DFT results

formula	case	functional	remark	vertical ionization energy [eV]	ionization energy (adiabatic) [eV]	adiabatic EA with the anion optimized to a complex of weakly interacting fragments [eV]	anion vertical detachment energy (anion consists of loosely bound fragments) [eV]
gaseous AlH2(NH3)	name: amminedihydridoaluminium	PBE0-D3(BJ)//ωB97X-D3(BJ)	not checked against measurements	6.50	5.63	0.25	1.43